Computed values

[r²SCAN] Co2PtAl4 in Imm2: theoretical band gap = 0.00 eV
[rVV10] C4H20Cl6Ir2O6 in P-1, under biaxial strain of +1.6% in the (001) plane: volume = 11.3 Å³ per atom
[r²SCAN] Ca4Zn2N2BiSb in P4/mmm, P4/mmm ordering, 0% unlike pairs: theoretical band gap = 0.00 eV
[WC] Li6AsP in P-6m2: elastic constant C33 = 92.47 GPa, elastic constant C44 = 22.53 GPa, Poisson's ratio (Hill average) = 0.164, longitudinal speed of sound in a polycrystal = 6.246 km/s, transverse speed of sound in a polycrystal = 3.959 km/s, elastic Debye temperature = 518.7 K